Formula, Case, Method, Remark, Result
complexation reaction [MoF5(H2O)] + F⁻ ⇌ [MoF6]⁻ + H2O in aqueous solution, -, ωB97M-V/C-PCM//B3LYP-D4 with no outer waters, the same calculation in ωB97M-V/SMD missed its lab check, log10 of the binding constant at 25 °C 26.7
the aqueous equilibrium [Pb(H2O)6]²⁺ + H2PO4⁻ ⇌ [Pb(H2PO4)(H2O)4]⁺ + 2 H2O, "ligand, in any protonation state: phosphate", ωB97M-V/C-PCM//B3LYP-D4 with no outer waters, the same calculation in ωB97M-V/SMD missed its lab check, log10 of the binding constant at 25 °C 9.8
conversion of [Co(H2O)6]²⁺ to [Co(C2H6O2)(H2O)4]²⁺ in water with uptake of one C2H6O2 and loss of 2 H2O, "ligand, in any protonation state: ethylene glycol", r²SCAN-D4/SMD//B3LYP-D4 with no outer waters, the same calculation in ωB97M-V/SMD missed its lab check; the method's mean absolute error on like measurements is 8.8 log units, log10 of the binding constant at 25 °C 0.4
the aqueous equilibrium [Ga(H2O)6]³⁺ + C2H4O7P2⁴⁻ ⇌ [Ga(C2H5O7P2)(OH)(H2O)2]⁻ + 3 H2O, "ligand, in any protonation state: 1-hydroxyethane-1,1-diphosphonate", PBE0-D3(BJ)/SMD//B3LYP-D4 with 12 explicit outer waters, the same calculation in ωB97M-V/SMD missed its lab check; the method's mean absolute error on like measurements is 2.2 log units, log10 of the binding constant at 25 °C 19.1
ligand exchange in water (C2H8N2 + [In(H2O)6]³⁺ ⇌ [In(C2H8N2)(H2O)4]³⁺ + 2 H2O), "ligand, in any protonation state: ethylenediamine", LC-ωPBE-D3(BJ)/SMD//B3LYP-D4 with no outer waters, the same calculation in ωB97M-V/SMD missed its lab check; the method's mean absolute error on like measurements is 8.8 log units, log10 of the binding constant at 25 °C 18.9
aqueous complexation equilibrium Cu(H2O)4⁺ + N2H4 = Cu(N2H4)(H2O)2⁺ + 2 H2O, "ligand, in any protonation state: hydrazine", DLPNO-CCSD(T)/CBS//B3LYP-D4 plus ωB97M-V/SMD solvation with no outer waters, the same calculation in ωB97M-V/SMD missed its lab check; the method's mean absolute error on like measurements is 9.5 log units, log10 of the binding constant at 25 °C 9.8
reaction [Au(H2O)2]⁺ + C3H4N2 ⇌ [Au(C3H4N2)(H2O)]⁺ + H2O in aqueous solution, "ligand, in any protonation state: pyrazole", ωB97M-V/C-PCM//B3LYP-D4 with no outer waters, the same calculation in ωB97M-V/SMD missed its lab check, log10 of the binding constant at 25 °C 12.1
the aqueous equilibrium [Cu(H2O)6]²⁺ + C3H4N2 ⇌ [Cu(C3H4N2)(H2O)4]²⁺ + 2 H2O, "ligand, in any protonation state: imidazole", r²SCAN-D4/SMD//B3LYP-D4 with 12 explicit outer waters, the same calculation in ωB97M-V/SMD missed its lab check; the method's mean absolute error on like measurements is 1.9 log units, log10 of the binding constant at 25 °C 6.2
substitution equilibrium [Ru(H2O)6]³⁺ + I⁻ ⇄ [RuI(H2O)5]²⁺ + H2O in aqueous medium, -, r²SCAN-D4/SMD//B3LYP-D4 with 12 explicit outer waters, the same calculation in ωB97M-V/SMD missed its lab check; the method's mean absolute error on like measurements is 1.9 log units, log10 of the binding constant at 25 °C 3.1
complex formation step [InCl5(H2O)]²⁻ + Cl⁻ ⇄ [InCl6]³⁻ + H2O in aqueous medium, -, ωB97M-V/SMD//B3LYP-D4 with 12 explicit outer waters, this method missed its lab check; the method's mean absolute error on like measurements is 1.8 log units, log10 of the binding constant at 25 °C -3.9; standard Gibbs energy of reaction at 25 °C 22.5 kJ/mol
reaction [Al(H2O)6]³⁺ + C4H5NO4²⁻ ⇌ [Al(C4H5NO4)(H2O)3]⁺ + 3 H2O in aqueous solution, "ligand, in any protonation state: iminodiacetate", ωB97M-V/SMD//B3LYP-D4 with no outer waters, this method missed its lab check; the method's mean absolute error on like measurements is 8.1 log units, log10 of the binding constant at 25 °C 30.3; standard Gibbs energy of reaction at 25 °C -173.0 kJ/mol
reaction [SnF5(H2O)]⁻ + F⁻ ⇌ [SnF6]²⁻ + H2O in aqueous solution, -, DLPNO-CCSD(T)/CBS//B3LYP-D4 plus ωB97M-V/SMD solvation with no outer waters, the same calculation in ωB97M-V/SMD missed its lab check; the method's mean absolute error on like measurements is 9.5 log units, log10 of the binding constant at 25 °C 18.8
reaction [Cr(H2O)6]³⁺ + C2O4²⁻ ⇌ [Cr(C2O4)(H2O)4]⁺ + 2 H2O in aqueous solution, "ligand, in any protonation state: oxalate", ωB97M-V/SMD//B3LYP-D4 with 12 explicit outer waters, this method missed its lab check; the method's mean absolute error on like measurements is 1.8 log units, log10 of the binding constant at 25 °C 11.2; standard Gibbs energy of reaction at 25 °C -64.0 kJ/mol
reaction [Al(H2O)6]³⁺ + C4H2O4²⁻ ⇌ [Al(C4H2O4)(H2O)4]⁺ + 2 H2O in aqueous solution, "ligand, in any protonation state: maleate", DLPNO-CCSD(T)/CBS//B3LYP-D4 plus ωB97M-V/SMD solvation with no outer waters, the same calculation in ωB97M-V/SMD missed its lab check; the method's mean absolute error on like measurements is 9.5 log units, log10 of the binding constant at 25 °C 22.9
the aqueous equilibrium [Ga(H2O)6]³⁺ + C4H2O4²⁻ ⇌ [Ga(C4H2O4)(H2O)4]⁺ + 2 H2O, "ligand, in any protonation state: maleate", ωB97M-V/SMD//B3LYP-D4 with 12 explicit outer waters plus a DLPNO-CCSD(T) correction found without them, the same calculation in ωB97M-V/SMD missed its lab check; the method's mean absolute error on like measurements is 2.3 log units, log10 of the binding constant at 25 °C 10.7
the aqueous equilibrium [MoF6(H2O)] + F⁻ ⇌ [MoF7]⁻ + H2O, -, ωB97M-V/C-PCM//B3LYP-D4 with no outer waters, the same calculation in ωB97M-V/SMD missed its lab check, log10 of the binding constant at 25 °C 24.6